Calculated properties

clean, 2×1-reconstructed (001) face of silicon, gain peak (mostly the Si-H stretch of SiH bonded to two Cl and Ge) in the infrared difference spectrum (after less before, reacting groups only, field normal to the surface, 20 cm-1 line width) of the step SiH2Cl2(g) → SiHCl2* + H* (at neighbouring atoms of two dimers in one row (bare Ge and bare Ge)), slab model with a cell area of 2.4 nm²; r2SCAN+rVV10 (remark: not checked against measurements; this method's intensities are noisy on Si and Ge, and weak ones by twofold or more; the product may have lower forms); increase in I$_{IR}$ per cell, reported as one line of the same peak amplitude: 12 km/mol